| formula | space group | system | measured | functional | remark | calculated band gap [eV] |
|---|---|---|---|---|---|---|
| Si5C3Ge2 | I-4m2 | +3% biaxial strain in the (001) plane, other dimensions held | - | DFT-LDA | - | 0.00 |
| gamma-HMnO2 | P21/c | - | - | GGA-PBE | doubtful: the k-points may have missed a band edge, or a crossing of bands | 0.94 |
| willemite-II Si3N4 | I-43d | +1% uniaxial strain along [001] | unstrained Si3N4 (amorphous): band gap = 5.0 eV (stoichiometric) | PBE0@PBE | - | 6.20 |
| ordered Na3OBr0.5I0.5 | P4/mmm, tetragonal | under biaxial strain of +0.5% in the (100) plane | - | PBE+D4 | - | 1.88 |
| In3NAsSb | P3m1, trigonal | under biaxial strain of +0.8% in the (0001) plane | - | DFT-LDA | - | 0.00 |
| Ga3Sb2As | P3m1, trigonal | under biaxial strain of -1.5% in the (0001) plane | - | GGA-PBEsol | - | 0.00 |
| Al3Ru2W3 | Pmm2, orthorhombic | - | - | GGA-PBE | - | 0.00 |
| NaMgHBr2 | Pmmm | at 1.5 GPa | - | HSE06@PBE | - | 4.90 |
| HfGe2SiO8 | P2, monoclinic | - | - | HSE06@PBE | - | 4.49 |
| Ga2AlAs3 | P3m1, trigonal | - | - | HSE06@PBE | - | 1.53 |
| CdCaSbI | Pmm2, orthorhombic | under 1 GPa | - | HSE06@PBE | - | 1.78 |
| SnHfO4 | P4/mmm, tetragonal | - | - | GW (G0W0@LDA) | - | 2.12 |
| ordered AlP0.5As0.5 | R3m, rhombohedral | (0001) in-plane biaxial strain of +1.5%, no out-of-plane cell relaxation | - | HSE06@PBE | - | 2.19 |
| ordered ZnSe0.25S0.75 | P-43m, cubic | under 15 GPa | - | HSE06@PBE | - | 3.39 |
| Pb7S6Se | C2/m, monoclinic | +2% [001] uniaxial strain, lateral dimensions fixed | - | GGA-PBEsol | doubtful: the gap is so narrow that the bands may be crossed or inverted | 0.14 |
| rock-salt LiBr | Fm-3m, cubic | applied [001]–[110] shear of +1.8% | unstrained LiBr (NaCl structure, Fm-3m): band gap = 7.95 eV | GW (G0W0@PBE) | - | 7.07 |
| ordered HfS1.75Se0.25 | P3m1, trigonal | - | - | r²SCAN+rVV10 | - | 1.21 |
| 2H-AlP | - | - | AlP (zinc blende, F-43m): band gap = 2.43 eV (298 K) | GW (G0W0@PBE) | - | 2.79 |
| BaSrTi2O6 | P4/mmm | +6.75% shear strain between [110] and [001] | Ba0.5Sr0.5TiO3 (alloy, Pm-3m): optical gap = 3.96 eV (film) | HSEsol | - | 2.85 |
| rock-salt SrO | - | - | band gap = 5.8 eV | HSE06@PBE | - | 5.02 |
| NbTe2 | R3m, rhombohedral | fixed MoTe2 cell | unstrained NbTe2 (phase not stated): band gap = 0 eV (metallic, no gap) | rev-vdW-DF2 | - | 0.00 |
| NiCoGeSi | Pm, monoclinic | under uniaxial strain of -1% in the [001] direction | - | GGA-PBEsol | - | 0.00 |
| ordered MoS0.5Se1.5 | P-3m1, trigonal | - | - | r²SCAN | - | 0.53 |
| AgSrSF | P4/nmm, tetragonal | -3.6% [001] uniaxial strain, lateral dimensions fixed | - | DFT-LDA | - | 1.20 |